Calculated properties

Compound  Symmetry  Functional  Ga 4p orbital occupancy per atom  DOS-weighted average of E − EF over occupied Ga 4p states [eV]
ScMn5Ga7  Imm2  DFT (r2SCAN)  2.3  -3.78